| crystal | space group | case | functional | remark | ionization potential (IP) [eV] |
|---|---|---|---|---|---|
| ordered Mg0.2Cd0.8Te | R3m | (11-20)-oriented surface, slab thickness = 4.6 Å | PBEsol+D3 | - | 5.49 |
| LiZnCl3 | - | neutral point defect Va_Cl (2-fold site) in a sheet, periodic cell with 40 atoms | HSE | doubtful | 6.41 |